Lu2ZnSe4 (space group P63mc) by r2SCAN meta-GGA -> cell volume per atom 25.8 Å^3/atom
CaScGe (space group P4/nmm, no. 129) by r2SCAN meta-GGA -> shear modulus G 38 GPa, Young's modulus E 92 GPa